Simulation summary

compound  space group  case  theory  result
Sc3O  #182  -  r2SCAN meta-GGA  shear elastic modulus 53 GPa; Young's modulus of elasticity 133 GPa
RhMn2Te6  #12  -  r²SCAN+rVV10  V/N 26 Å^3/atom
Nb2Sr3O8  #166  -  DD-RSH-CAM with spin-orbit coupling  calculated E_gap 7.4 eV
HfTe  P4/nmm  -  r2SCAN meta-GGA  elongation of the Wulff shape 1; flatness of the Wulff polyhedron 7.06; dominant facet family's share of the equilibrium crystal shape (ECS) area 78 %; mean surface energy of the equilibrium morphology 0.22 J m⁻²; energy of formation of a 5 nm nanocrystal -0.702 eV/atom; equilibrium morphology sphericity 0.53
Ga4Pr3LaO12  #6  -  the study of doping limits (r²SCAN, against HSE06's band edges)  EC − EF at the n-type doping limit 1.07 eV; p-type doping limit above the VBM 1.13 eV
Fe2P2O7  P21/c  -  r²SCAN+U  calculated minimum direct band gap 3.46 eV
Ga2ZrLi  #123  -  r2SCAN meta-GGA  net magnetization 0.0 μ_B/atom
Cu3Pt2  #166  -  r2SCAN meta-GGA  shear elastic modulus 79 GPa; Young's modulus of elasticity 210 GPa
CaZn7Ta8O28  C2  -  r²SCANh  enthalpy of formation -2.6 eV/atom
GdGa  Cmcm  -  r2SCAN meta-GGA  energy cost of the most favourable interchange of two atoms of different species 2.81 eV
CuV2O6  P-1  (100) surface  r2SCAN meta-GGA  γ_surf 0.5 J m⁻²
Al9Ni3Er  #155  -  r2SCAN meta-GGA  enthalpy of formation -0.6 eV/atom
GdZrP  I4/mmm  -  r2SCAN meta-GGA  highest magnetic moment on any atom 7.28 μB; μ0M 0.00 T; absolute value of the spin polarization at EF 0.00 %; energy gain of the FM state over the most stable alternative spin configuration -15 meV per magnetic atom
Mo2ZnO7  #4  vanadium replacing Zn  the study of a defect in HSE06 (with r²SCAN's lattice and size correction)  EC − ED (HSE06) 1.54 eV; HSE06 defect acceptor level above the VBM 4.81 eV; HSE06 depth of the defect's deepest level from the nearer band edge 1.98 eV
AgCuGeSe3  Cc  (110) surface  r2SCAN meta-GGA  γ_surf 0.3 J m⁻²
CrCu2S4  #111  -  r²SCAN+rVV10  shear elastic modulus 19 GPa; Young's modulus of elasticity 47 GPa
MgZr8  I4/mmm  -  r2SCAN meta-GGA  shear elastic modulus 34 GPa; Young's modulus of elasticity 89 GPa
MoCaO3  #62  -  DFT (PBEsol)  shear elastic modulus 76 GPa; Young's modulus of elasticity 201 GPa
Ir3TaMg2  #164  -  r2SCAN meta-GGA  mean surface energy of the equilibrium morphology 2.36 J m⁻²; dominant facet family's share of the equilibrium crystal shape (ECS) area 27.8 %; flatness of the Wulff polyhedron 1.04; elongation of the Wulff shape 1; equilibrium morphology sphericity 0.96; energy of formation of a 5 nm nanocrystal -0.376 eV/atom
CoBi6O12  #2  -  r2SCAN meta-GGA  highest magnetic moment on any atom 2.03 μB; μ0M 0.00 T; energy gain of the FM state over the most stable alternative spin configuration -4 meV per magnetic atom
Ag2ZnIn2S5  C2221  -  r2SCAN meta-GGA  density 4.75 g/cm^3; E_compound − E_competing phases 14 meV per atom; cohesive energy (E_coh) 3.31 eV/atom
InAlO3  P63/mmc  (10-10) surface  r²SCAN+rVV10  electron affinity (semilocal DFT) 3.23 eV; E_vac − E_VBM (semilocal DFT) 6.27 eV
AlMo2C MAX phase  -  Zn interstitial defect (Zn_i)  r2SCAN meta-GGA  Eb of one added Zn atom -2.04 eV; intercalation voltage for one added Zn atom -1.02 V; volume change on inserting one Zn atom 11.8 Å3; net spin moment change of the simulation cell after inserting one zinc atom 0.00 μB
ZnNaKAs2O7  #14  -  HSE06 hybrid DFT  calculated E_gap 5.1 eV